Calculated properties

At the DFT (r2SCAN) level, the Ti3SnO (310) surface (space group Pm-3m) shows an E_surf of 1.41 J/m2.

According to DFT (r2SCAN), the (0001) surface of Sb3AsTe3 (space group R-3m) has an E_surf of 0.05 J/m2.

According to r2SCAN+rVV10, the (110) surface of alacranite (As8S9) has an E_surf of 0.15 J/m2.

At the DFT (r2SCAN) level, the Cr2Ga (105) surface (space group I4/mmm) shows an E_surf of 1.90 J/m2.

According to DFT (r2SCAN), the (111) surface of Ba2CaTeO6 (space group Fm-3m) has an E_surf of 1.22 J/m2.

According to DFT (r2SCAN), the SrPd2Bi2 (100) surface (space group P21/m) has an E_surf of 0.59 J/m2.

According to DFT (r2SCAN), the (01-12) surface of InAl(BO3)2 (space group R-3) has an E_surf of 1.25 J/m2.

According to DFT (r2SCAN), the (112) surface of orthorhombic Mn2B (space group Fddd) has an E_surf of 2.49 J/m2.

At the r2SCAN+rVV10 level, the (113) surface of ZnInAsSe (space group P-4m2) shows an E_surf of 0.76 J/m2.

At the DFT (r2SCAN) level, the BaCa2MgSi2O8 (01-12) surface (space group P-3) shows an E_surf of 1.14 J/m2.

At the DFT (r2SCAN) level, the (111) surface of Co7NiSi16 (space group Fm-3m) (no spin) shows an E_surf of 1.66 J/m2.

According to r2SCAN+rVV10, the (110) surface of Ba8P5H (space group I-4) has an E_surf of 0.59 J/m2.